formula & space group & case & functional & remark & result \\
\hline
spinel ZnGa2O4 & Fd-3m & Hf substituting for Zn, 1 in 8 & DD-r²SCANH & - & calculated widest band gap in the vicinity of the Fermi level 4.192 eV; calculated energy of the lowest unoccupied state relative to the highest occupied state 0.000 eV \\
Ca1 Cl1 N1 Sr1 & R3m & - & PET-OMAD-S (machine-learned potential) & without LO-TO splitting & top zone-centre optical mode 412 cm^-1 \\